Calculated properties

interstitial Sn in a-SiCN:H with 39 at.% H (defect charge 0, energetically preferred site of each cell, arithmetic mean over cells) was studied in PBEsol on r2SCAN geometries (remark: not checked against measurements; the glass is a bond-switching model), where its E_sol vs. bulk Sn equals 1.32 eV and its solution energy relative to an isolated Sn atom equals -2.24 eV.

Within r2SCAN+rVV10 on r2SCAN geometries, interstitially incorporated Ru in amorphous Si4O5N2 (total charge +2, EF halfway between the band edges, sample mean over cells with the metal at each cell's lowest-energy site) (remark: not checked against measurements; a learned potential made the glass) is found to have an E_sol vs. bulk Ru of 5.38 eV and a solution energy relative to an isolated Ru atom of -1.29 eV.